First-principles data

r2SCAN gives a free-standing 2D crystal of titanium trichloride (ε = +4% along the shortest lattice translation, zero transverse strain) a magnetization M of 0.25 μB/atom.

HSE06 predicts that PdCrO4 (space group Cmmm) (spins up-up-down) has a magnetization M of 0.11 μB/atom.

PET-OMat-S (machine-learned potential) gives tetragonal YZn2Sn2 (space group #129) (remark: doubtful: it relaxed to a cell whose proportions differ from the given one's by over 8%) a mean atomic volume of 23.3 Å^3/atom.

PBEsol predicts that tetragonal RbTl2TaSe4 (space group #121) has a ΔE_f of -0.70 eV/atom.

r2SCAN predicts that Ir4CuAuZn6 (space group C2/m) (Immm order) has a lattice constant a of 8.357 Å, a b of 6.215 Å, a c-axis length of 6.657 Å, a density of 14.38 g/cm3 and a mean nearest-neighbor separation of 2.571 Å.

LDA gives orthorhombic AuS2I (space group #20) (remark: doubtful: it relaxed to a cell whose proportions differ from the given one's by over 8%) a lowest zone-center optical phonon frequency (negative if imaginary) of 18.22 cm-1.

r2SCAN predicts that K7NaO4 (space group Imm2) has an electron effective mass of 0.41 m_0.

r2SCAN gives tetragonal Ce2Ni4InSi3 (space group #115) a DOS within ~0.2 eV of E_F of 0.947 states/eV per atom.

r2SCAN gives trigonal ordered Cd0.75Hg0.25S0.25Se0.75 (space group #156) an electron effective mass of 0.07 m_0.

r2SCAN predicts that monoclinic Ba2SrWS6 (space group #12) (remark: doubtful) has a hole effective mass (harmonic mean over directions) of 1.683 m_0.

PBEsol gives orthorhombic Ca3SiO (space group #74) (biaxially strained by -4.5% in the (010) plane, cell otherwise fixed) a strain energy of 48.73 meV/atom and a mean in-plane normal stress in the tension-positive convention of -9.656 GPa.

sX-LDA predicts that triclinic CuAg3Si2Se6 (space group #1) (external pressure of 6 GPa) has a theoretical band gap E_g of 1.29 eV.

mBJ gives SrHfTeO6 (space group P312) a theoretical band gap E_g of 4.87 eV.

rVV10 gives monoclinic C20H12As4S4 (space group #15) a hole effective mass (harmonic mean over directions) of 3.575 m_0, an isotropic shear modulus μ (Hill approximation) of 4.61 GPa, a Young's modulus (Voigt–Reuss–Hill average) of 12.20 GPa and a Voigt-Reuss-Hill Poisson ratio ν_VRH of 0.322.

PET-MAD-S 1.6 (machine-learned potential) predicts that tetragonal TaTi4W5 (space group #123) has a bulk modulus K of 198 GPa.

rev-vdW-DF2 predicts that rhombohedral TiSn2Se6 (space group #148) has a mean atomic volume of 24.7 Å^3/atom.